Computed values

At the r2SCAN meta-GGA level, BaIrGe (P4/nmm) shows a theoretical density of 7.68 g/cm3, a formation energy ΔE_cp relative to the most competing phases of -37 meV/atom, a cohesive energy E_c of 5.03 eV/atom and a total DOS at the Fermi energy of 0.49 per eV per atom.
At the r2SCAN+U level, AlFeSi4O11 (P1) shows a bulk modulus B_0 of 48 GPa.
At the HSE06 hybrid DFT level, Hg2CuTe2I (Cmc21) shows a calculated smallest direct band-gap energy E_g,dir of 1.00 eV.
At the r2SCAN meta-GGA level, ZnPtW (F-43m) shows a formation energy of 0.05 eV/atom.
At the DFT (PBEsol) level, AlTa3N4 (P63/mmc) shows a formation energy of -1.25 eV/atom.
According to r2SCAN meta-GGA, ordered Hf0.4Zr0.6Ge (Cmcm) has a G of 69 GPa and a Young's modulus of elasticity of 177 GPa.
According to r2SCAN meta-GGA, GaRh4NbMg4 (Cmmm) has a magnetic moment per atom of 0.00 μB/atom.
At the r2SCANh level, V2AgO6 (P-1) shows a calculated smallest direct band-gap energy E_g,dir of 1.57 eV, a theoretical density of 4.87 g/cm3 and a formation energy ΔE_cp relative to the most competing phases of 34 meV/atom.